Computed values

- Co3AgCu3 [P63mc]: MACE-MPA-0 (machine-learned potential) elastic stiffness constant C44 42.40 GPa, isotropic Poisson ratio (VRH) 0.326
- Cs2TlCl5 [I4mm]: PET-OMAD-S+D3(BJ) (machine-learned potential) elastic stiffness constant C44 3.69 GPa, isotropic Poisson ratio (VRH) 0.365, v_L (polycrystal) 2.208 km s⁻¹, shear sound speed (polycrystalline) 1.017 km s⁻¹, θ_D from the mean sound velocity 106.4 K
- LaRuIn [P-62m]: PET-OMAD-S (machine-learned potential) elastic stiffness constant C44 40.18 GPa, isotropic Poisson ratio (VRH) 0.421
- Co2Ni3Cu2 [I4mm]: EAM (force field) elastic stiffness constant C44 101.7 GPa, isotropic Poisson ratio (VRH) 0.301, v_L (polycrystal) 5.249 km s⁻¹, shear sound speed (polycrystalline) 2.801 km s⁻¹, θ_D from the mean sound velocity 415.9 K
- AgCuZn2 [R-3m]: MACE-MPA-0 (machine-learned potential) elastic stiffness constant C44 28.46 GPa, isotropic Poisson ratio (VRH) 0.355, v_L (polycrystal) 3.962 km s⁻¹, shear sound speed (polycrystalline) 1.878 km s⁻¹, θ_D from the mean sound velocity 256.0 K
- Rb5AuO2Te [P4/mmm]: hybrid DFT (HSE06) elastic stiffness constant C44 6.95 GPa, isotropic Poisson ratio (VRH) 0.301, v_L (polycrystal) 2.841 km s⁻¹, shear sound speed (polycrystalline) 1.516 km s⁻¹, θ_D from the mean sound velocity 155.2 K
- In3Al2AsSb4 [I-4m2]: PET-MAD-S 1.6 (machine-learned potential) elastic stiffness constant C44 32.52 GPa, isotropic Poisson ratio (VRH) 0.283, empirically predicted hardness H_V 3.753 GPa, v_L (polycrystal) 4.004 km s⁻¹, shear sound speed (polycrystalline) 2.203 km s⁻¹, θ_D from the mean sound velocity 232.4 K
- Mg2La3In [P4/mmm]: MACE-MPA-0 (machine-learned potential) elastic stiffness constant C44 32.61 GPa, isotropic Poisson ratio (VRH) 0.291